First-principles data

Task: estimate the r²SCAN result for In₂Ga₃N₄Sb (space group Imm2).
Answer: wavenumber of the lowest-lying optical phonon at the Brillouin zone centre (negative if imaginary) 36.71 1/cm

Q: What does HSE give for TiAl (space group Fd-3m) (remark: doubtful)?
A: The wavenumber of the lowest-lying optical phonon at the Brillouin zone centre (negative if imaginary) is 182.9 1/cm.

Q: What does HSE give for GeP₂ (space group Pa3̄) (at p = 4 GPa)?
A: The wavenumber of the lowest-lying optical phonon at the Brillouin zone centre (negative if imaginary) is 98.36 1/cm.

Task: estimate the GGA-PBEsol result for hexagonal MgCsCl₃.
Answer: wavenumber of the lowest-lying optical phonon at the Brillouin zone centre (negative if imaginary) 33.40 1/cm, average lattice thermal conductivity at room temperature 1.234 W/m·K, phonon thermal conductivity perpendicular to the c-axis at room temperature 0.361 W/m·K, c-axis lattice thermal conductivity at room temperature 2.980 W/m·K and Tr(κL)/3 at room temperature with zero isotopic mass variance 1.271 W/m·K

Q: What does r²SCAN give for Au₂Ta₃ (space group I4/mmm)?
A: The wavenumber of the lowest-lying optical phonon at the Brillouin zone centre (negative if imaginary) is 92.23 1/cm.

Task: estimate the r²SCAN result for GeCu2O4 (space group C2/c) (-1.2% uniaxial strain along [100]).
Answer: wavenumber of the lowest-lying optical phonon at the Brillouin zone centre (negative if imaginary) 106.9 1/cm

Task: estimate the HSE result for InCoMn₂ (space group P4mm) (remark: doubtful: it relaxed to a cell whose proportions differ from the given one's by over 8%).
Answer: wavenumber of the lowest-lying optical phonon at the Brillouin zone centre (negative if imaginary) 111.7 1/cm

Q: What does HSE give for RuSrTeO₆ (space group P312) (-1.6% uniaxial strain parallel to [0001])?
A: The wavenumber of the lowest-lying optical phonon at the Brillouin zone centre (negative if imaginary) is 125.0 1/cm.

Task: estimate the GGA-PBEsol result for SnPb₃STe₃ (space group R3m) (+2% uniaxial strain parallel to [0001]) (remark: doubtful: differences from other cells or methods may come from unequal k-meshes, smearings or other settings).
Answer: wavenumber of the lowest-lying optical phonon at the Brillouin zone centre (negative if imaginary) 34.02 1/cm

Q: What does GGA-PBEsol give for Ga₂Cu₄Ti₃ (space group P6̄2m)?
A: The wavenumber of the lowest-lying optical phonon at the Brillouin zone centre (negative if imaginary) is 94.21 1/cm, the ρab (phonon-limited, 300 K) is 89.21 uOhm cm, the c-axis ρe-ph at room temperature is 25.99 uOhm cm, the λe-ph is 0.289 and the conduction-electron mean free path at room temperature is 4.680 nm.

Task: estimate the AM05 result for lonsdaleite Ge (under biaxial strain of +2.4% in the (112̄0) plane).
Answer: wavenumber of the lowest-lying optical phonon at the Brillouin zone centre (negative if imaginary) 56.41 1/cm

Task: estimate the HSE result for Ag₄SrP₂ (space group R3̄m).
Answer: wavenumber of the lowest-lying optical phonon at the Brillouin zone centre (negative if imaginary) 41.07 1/cm